Computed values

DD-PBE0 on HSE06 geometries predicts that Mn_Ti in antiferrodistortive strontium titanate (q = -1, S = 2, approximate C1 symmetry) (remark: some of the distortion may be the host's own) has a total spin-up minus spin-down population of the Mn atoms of 3.65 electrons, a total spin-up minus spin-down population of the O atoms of 0.25 electrons, a total spin-up minus spin-down population of the Sr atoms of 0.00 electrons and a total spin-up minus spin-down population of the Ti atoms of 0.10 electrons.